DFT results

| formula | symmetry | case | theory | work function φ [eV] |
|---|---|---|---|---|
| (110) V3GeN surface | Cmcm | 11.5-Å-thick slab | WC | 3.4 |
| (100) SbGa2P2As surface | Imm2 | 7.8-Å-thick slab | GGA-PBE | 4.9 |